Compound & Functional & Remark & Result \\
\hline
F-43m GaAs(111)B on P41212 TeO2(100) & r²SCAN+rVV10 with HSE06 band edges & - & valence offset (film less substrate) 2.51 eV; conduction offset (film less substrate) -0.31 eV \\
Fm-3m PbSe(110) on Pm-3m LaAlO3(110) & r²SCAN+rVV10 with HSE06 band edges & - & valence offset (film less substrate) 2.58 eV \\
CsF(100) (Fm-3m)/MgWO$_4$(010) (P2/c) junction & r²SCAN+rVV10 with HSE06 band edges & - & valence offset (film less substrate) -0.75 eV; conduction offset (film less substrate) 1.78 eV \\
Sn(110) (I4$_1$/amd) contact to HfO$_2$(111) (Fm-3m) & r²SCAN+rVV10 with HSE06 band edges & this method failed a lab check: a barrier's change between two metals on one substrate & electron barrier 1.82 eV; hole barrier 3.62 eV \\
P4/mmm MnGa(001) on P-4m2 InGaP2(001) [zincblende (100)] & r²SCAN+rVV10 with HSE06 band edges & this method failed a lab check: a barrier's change between two metals on one substrate & electron barrier 0.92 eV; hole barrier 0.86 eV \\
SnS/HfSeS vdW heterojunction & r²SCAN+rVV10 with HSE06 band edges & - & electron barrier from the lower sheet into the upper 1.540 eV \\
Ta$_3$AlC$_2$(0001) (P6$_3$/mmc) on ThN(100) (Fm-3m) & r²SCAN+rVV10 & - & work of separation 2.78 J/m²; shortest distance across 3.09 Å; contact potential 2.79 eV \\
TiB$_2$(10-11) (P6/mmm) on CdSe(110) (F-43m) & r²SCAN+rVV10 & this method failed a lab check: work of separation & work of separation 1.38 J/m² \\
Ru$_2$Si/N-terminated diamond(110) Schottky contact & r2SCAN & - & interface energy 6.96 J/m² \\
ZrNi3 on GaN(000-1) & r²SCAN with HSE06 band edges & this method failed its lab check & electron barrier 0.76 eV; hole barrier 2.39 eV \\
GaS on antimonene & r²SCAN+rVV10 with HSE06 band edges & - & electron barrier from the lower sheet into the upper -0.140 eV \\
Cr$_3$Si/ZnO(0001) Schottky contact & r2SCAN & - & interface energy 0.88 J/m² \\
Pt$_3$Ge$_2$(100) (Pnma) on BaGeF$_6$(10-10) (R-3m) & r²SCAN+rVV10 & this method failed a lab check: work of separation & work of separation 0.40 J/m² \\
CuFe/a-HfO$_2$ stack & r2SCAN & a learned potential made the glass; this method failed a lab check: effective work function on HfO₂ & effective work function 4.031 eV \\
NiF$_2$(101) (P4$_2$/mnm) on PbSb$_2$O$_6$(11-20) (P-31m) & r²SCAN+rVV10 & - & work of separation 1.01 J/m²; shortest distance across 2.00 Å; interface dipole 0.50 eV \\
Mo$_2$N/SiGe(110) Schottky contact & r²SCAN with HSE06 band edges & this method failed its lab check & electron barrier 0.75 eV; hole barrier 0.29 eV \\
Ni$_3$Si(110) (Pm-3m) on Zr$_5$Te$_6$(11-20) (P-3m1) & r²SCAN+rVV10 & - & work of separation 3.27 J/m²; shortest distance across 2.38 Å; contact potential 0.45 eV \\
LaZn(110) (Pm-3m) on Ag$_3$AsSe$_3$(11-20) (R3c) & r²SCAN+rVV10 & - & shortest distance across 2.53 Å; interface dipole -1.25 eV \\
Y$_5$Ge$_3$/4H-SiC(0001) Schottky contact & r2SCAN & - & interface energy 1.49 J/m² \\
HfO$_2$(110) (Fm-3m)/ZnTe(110) (F-43m) junction & r²SCAN+rVV10 with HSE06 band edges & - & valence offset (film less substrate) -2.59 eV; conduction offset (film less substrate) 0.81 eV \\
Y3Au2 on GaAs(001) & r²SCAN with HSE06 band edges & this method failed its lab check & electron barrier 0.27 eV; hole barrier 0.95 eV \\
Ti$_2$InN(0001) (P6$_3$/mmc) on SiSe$_2$(010) (Ibam) & r²SCAN+rVV10 & this method failed a lab check: work of separation & work of separation 2.91 J/m² \\
HfS$_2$/In2Se3-up vdW heterojunction & r²SCAN+rVV10 with HSE06 band edges & this method failed a lab check: barrier for holes & hole barrier from the lower sheet into the upper -0.037 eV \\
Tl(10-10) (P6$_3$/mmc) on InN(10-10) (P6$_3$mc) & r²SCAN+rVV10 & this method failed a lab check: work of separation & work of separation 1.27 J/m² \\